DFT results

Within PBEsol, orthorhombic Al1 O4 Sb1 (Cmcm, no. 63) is found to have a volume of 12 A^3/atom.
Pb6S5Se (C2/m) was studied in PBEsol, where its volume equals 26 A^3/atom.
K2GaF5 (P4/mmm) was studied in r²SCAN, where its volume equals 17 A^3/atom.
TiAs (P-6m2) (-3% biaxial strain in the (0001) plane) was studied in PBEsol, where its volume equals 16 A^3/atom.